monoclinic zirconium dioxide (P2_1/c, no. 14), indium substitutional on zirconium, charge +1, spin 1, about C1 symmetry, nucleus: O with 3 Zr at 2.05 to 2.18 Å, 2.7 Å from the atom with the most spin
functional: r2SCAN on HSE06 geometries
remark: a lower, rearranged state exists; in a test radical the isotropic part was over 25% off the all-electron value
¹⁷O Fermi contact term: -8.37 MHz
¹⁷O anisotropic HFCC A_aniso (A∥ = A_iso + 2A_aniso): -8.15 MHz

wurtzite aluminum nitride, calcium substitutional on aluminum paired with a silicon substitutional on aluminum, charge +1, spin 1/2, about C1 symmetry, nucleus: Al with 4 N at 1.86 to 1.94 Å, 1.94 Å from the atom with the most spin
functional: PBEsol on HSE06 geometries
remark: the isotropic part lacks core polarization
a_iso(²⁷Al): -15.3 MHz
²⁷Al anisotropic hyperfine constant b (A∥ = a + 2b): 0.66 MHz